First-principles data

| crystal | case | functional | remark | result |
|---|---|---|---|---|
| organosilicate glass (SiCOH) with 25% of the bridging O atoms replaced by CH2 (Si32C16O48H32 supercell) | one Cl2 molecule, at the limiting constriction of one cell, ringed by 8 Si, 1 C and 7 O atoms, centre 1.9 Å from the nearest atom of the unperturbed matrix, nearest contact Cl–H at 2.37 Å, in the transition state | r²SCAN+rVV10 | the glass is a bond-switching model; for the intact gas, which may also react with the glass; one of the path's saddles is unconfirmed, so the barrier may be too low | molecular Bader charge -0.07 e; molecular bond length 1.949 angstrom; largest single-atom displacement of the glass network 0.98 angstrom; strain energy stored in the glass 2.23 eV |
| the aqueous cleavage of the Si-N bond of Si(NH2)2-NH in the ring Si(NH2)2NH(SiH2NH) (a cluster model of silicon nitride) by water (helped by H3PO4) | 3 further explicit waters, etchant at 1 mol/L, an alternative to the lowest path found, associative path | ωB97M-V/SMD//B3LYP-D4 | this method missed its lab check; ωB97M-V's Si-N barriers are far below those from measured etch rates | Gibbs energy of activation at 25 °C taken as the largest increase from the reactants or any preceding minimum 13.5 kJ/mol |
| an isolated pair of neutral B and Hg atoms | lowest electronic state found, head-on collision, by centre-of-mass energy | scalar-relativistic CCSD(T) | not checked against measurements | classical turning point at 1000 eV 0.4314 angstrom; classical turning point at 3000 eV 0.2817 angstrom |
| gas-phase reaction SiCl(OiPr)3 → SiCl(OiPr)2 + OiPr | - | a collision-limit estimate on r²SCAN-D4//PBE0-D3(BJ) | not checked against measurements | log10(k∞,max/s⁻¹) at 200 °C -32.6; log10(k∞,max/s⁻¹) at 300 °C -23.2; log10(k∞,max/s⁻¹) at 400 °C -16.6 |